Calculated properties

an O vacancy near the interface of amorphous ZrO2 on amorphous Al2O3, 0.9 Å into the amorphous Al2O3 from interface 1, total charge +2, reaction: H in the O vacancy + H on a nearby anion → the vacancy + H2 | HSE06 (remark: one path at one site in one model; an end point may not be fully relaxed; may include a change elsewhere in the stack; not checked against measurements) | forward barrier 0.81 eV
gas-phase dissociative electron attachment e⁻ + RhCp(CO)(thf) → RhCp(thf)⁻ (as loosely held pieces) + CO, thf: tetrahydrofuran | ωB97M-V//ωB97X-D3(BJ) (remark: not checked against measurements; a ground state's spin is unsure) | thermochemical threshold energy at 0 K 1.91 eV
the gas-phase ligand exchange W(CH3)6 + AlCl3 → W(CH3)5Cl + Al(CH3)Cl2 | CCSD(T)//ωB97X-D3(BJ) (remark: not checked against measurements) | reaction enthalpy at 298 K -12.4 kJ/mol
Hf2Si2O5N2 with an amorphous structure, reaction Si-O + H2 → Si-H + H-O of one molecule with one Si-O bond, at the bond with the most stable TS found | rev-vdW-DF2 on r2SCAN+rVV10 geometries (remark: barely checked against measurements; a learned potential made the glass; probably about 0.2 eV too low, to judge by coupled cluster on molecules; the search is unsure in glasses with a metal; the attacked bond doesn't fully break; a higher saddle may lie on the way; includes the molecule's move from another atom, where it may react more easily) | activation barrier (from the molecule's lowest state beside the bond) 0.65 eV